crystal & space group & method & heat of formation [eV per atom] \\
\hline
Ho2O2(SO4) & C2/c, monoclinic & DFT (r2SCAN) & -2.97 \\